Calculated properties

Ti diffusion along the Σ11 (113)[1$\bar{1}$0] symmetric tilt grain boundary in fcc Al by DFT (PBEsol) (remark: the same calculation in r2SCAN missed its lab check) => energy of the substitutional Ti above the most stable state of Ti there 0.00 eV, energy of the pair of substitutional Ti and a vacancy on Al sites above the most stable state of Ti there 0.65 eV, energy of the Ti interstitial or interstitialcy above the most stable state of Ti there 1.59 eV
intergranular diffusion of Ti along the Σ13 (431)[$\bar{1}$11] symmetric tilt grain boundary of bcc Mo by r2SCAN meta-GGA (remark: this method missed its lab check) => energy of the substitutional Ti above the most stable state of Ti there 0.00 eV, energy of the pair of substitutional Ti and a vacancy on Mo sites above the most stable state of Ti there 1.67 eV, energy of the Ti interstitial or interstitialcy above the most stable state of Ti there 2.26 eV